Calculated properties

Task: estimate the r²SCAN result for a neutral vacancy on the hafnium sublattice (next to 3 C) in Hf8Al2C3N3 in P-3m1 (supercell size: 48 atoms, reference: pure elements).
Answer: defect formation enthalpy ΔHf 5.54 eV

Task: estimate the GGA-PBEsol result for Cs2Fe2IBr5 in Cm.
Answer: V/N 35.2 Å3/atom